Calculated properties

r²SCAN on HSE06 geometries run on α-Al2O3 (space group R-3c), La on Al's site next to interstitial Cu, charge 0, spin 1/2, about C1 symmetry, nucleus: O with 3 Al at 1.78 to 1.92 Å and 1 Cu at 1.95 Å, 1.95 Å from the atom with the most spin (remark: this charge is never the stable one) finished: ¹⁷O quadrupole coupling constant = 2.17 MHz, net spin within the atom's Voronoi cell = 0.143 electrons
r²SCAN on HSE06 geometries run on monoclinic hafnium oxide, Ba atom occupying a Hf lattice site neighboring an O-site vacancy (BaHf–VO), charge +1, spin 1/2, on the O site with 3 Hf at a mean 2.08 Å, about C1 symmetry, nucleus: O with 2 Hf at 2.07 to 2.25 Å, 1 O at 2.31 Å and 1 Ba at 2.42 Å, with the most spin (remark: this charge is never the stable one) finished: ¹⁷O quadrupole coupling constant = -10.5 MHz, net spin within the atom's Voronoi cell = 0.622 electrons
r²SCAN on HSE06 geometries run on monoclinic ZrO2 (space group P21/c), In on Zr's site, charge +1, spin 1, about C1 symmetry, nucleus: O with 3 Zr at 2.10 to 2.17 Å and 1 O at 2.32 Å, 5.07 Å from the atom with the most spin (remark: a lower, rearranged state exists) finished: ¹⁷O quadrupole coupling constant = -4.73 MHz, net spin within the atom's Voronoi cell = 0.305 electrons